Computed values

Compound; System; Functional; Remark; Result
amorphous HfO2 surface with an OH density of 6.7 nm⁻²; "reaction [C2H5O]* + Hf(NEtMe)4 → NEtMe* + [C2H5O]Hf(NEtMe)3 (Hf(NEtMe)4 = tetrakis(ethylmethylamido)hafnium) at a full inhibitor layer of ethanol (bound by EtOH + OH* → C2H5O* + H2O; 5.9 per nm²), less one molecule per cell,, 1.19 nm² cell"; ωB97M-V//r²SCAN+rVV10; "not checked against measurements; one patch of a glass that a learned potential made"; ΔEr for forming the adsorbed products from the non-interacting reactants -0.63 eV
methylated amorphous SiO2 (a model of SiOCH), with 2.8 Si-CH3 and 1.4 OH per nm², carrying the product of O-H* + Mo(C6H6)2 → O-Mo(C6H6)(C6H6·H)*; reaction Mo(C6H6)(C6H6·H)* + H2 → MoH(C6H6)* + C6H6·H2, 1.45 nm² cell; ωB97M-V//r²SCAN+rVV10; "not checked against measurements; one patch of a glass that a learned potential made; the slab may have a lower form"; "ΔEr for forming the adsorbed products from the non-interacting reactants 0.14 eV; overall energy change of reaction from isolated reactants to isolated products 1.05 eV; E(separated products) − E(separated reactants), with the surface annealed 0.91 eV; by-product desorption energy 0.91 eV"